| Compound | Space group | System | Theory | Result | lab value |
|---|---|---|---|---|---|
| CoVAl | I4mm | - | HSE06 hybrid DFT | computed energy gap 0.00 eV | - |
| HgTl2PbBr4 | C2/m | -1% biaxial strain in the (100) plane | r2SCAN meta-GGA | longest Hg–X distance (X = first-shell neighbor) 3.833 Å; out-of-plane strain ε_⊥ for the (100) orientation 1.613 % | - |
| CdLa2MnO6 | R-3 | - | vdW-DF-cx | maximum atom-resolved spin moment 2.593 Bohr magnetons | - |
| UO₃ | P2₁2₁2₁ | shear strain of +5.4% between the [100] and [010] directions | r2SCAN meta-GGA | lowest Γ-point phonon frequency excluding acoustic modes (imaginary reported as negative) 63.79 cm⁻¹; average ε_∞ 5.745; n_avg (long-wavelength limit, mean over directions) 2.397 | - |
| D022 NbAl₃ | - | (110) plane strained biaxially by +1% | HISS | computed energy gap 0.00 eV | unstrained NbAl3 (phase not stated): band gap 0 eV (metallic, no gap) |
| Sc2AlGaN4 | Pm | at 20 GPa | B1WC | computed E_g^dir 3.046 eV | - |
| Pt₃AgCu₄ | P2/m | - | PET-OMat-S (machine-learned potential) | E_form -0.09 eV/atom | - |
| CrMoO₃ | R3̄c | - | r2SCAN meta-GGA | ρ 5.721 g/cm^3; average nearest-neighbor distance 1.961 Å; lattice parameter a 5.291 Å; unit-cell edge length c 14.08 Å; Mo-site bond length averaged over the 6 nearest neighbours 2.052 Å | - |
| ordered Zn₀.₇₅Hg₀.₂₅S₀.₂₅Se₀.₇₅ | Pm | - | M06-HF | strong-absorption edge at α = 10 × 10⁴ cm⁻¹ 7.073 eV; reflectance (589 nm) 11.16 %; refractive index at a wavelength of 589 nm 2.003; Im(ñ) at 589 nm 0.000; refractive index at a wavelength of 193 nm 2.364; Im(ñ) at 193 nm 0.000 | - |
| LaNiCuSi₂ | P4/nmm | (001) plane strained biaxially by +1.5% | r2SCAN meta-GGA | cell volume per atom 16.8 A^3/atom | - |
| ReSTe | F4̄3m | uniaxial strain ε = +3% along [110] | optB88-vdW | computed energy gap 0.00 eV | - |
| GeTeF₆ | R3̄ | - | HSE06 hybrid DFT | computed energy gap 2.23 eV | - |